bare monoclinic ZrO2(-111), surface O atom (bonded to 2 Zr, and to P of the adsorbate; 0.2 Å above the adsorbate-free surface's top heavy atom) beside reacted PCl3 (split into Cl2P (on O and Zr) and Cl (on Zr)), coverage 0.75 per nm² by HSE06 ΔSCF on r²SCAN+rVV10 geometries (remark: its lab check passed, but had no case like this; other products may be lower) → BE(O 1s) relative to E_vac of the surface prior to adsorption (single-line experimental calibration) 537.28 eV, O 1s binding energy shift relative to the substrate peak 2.11 eV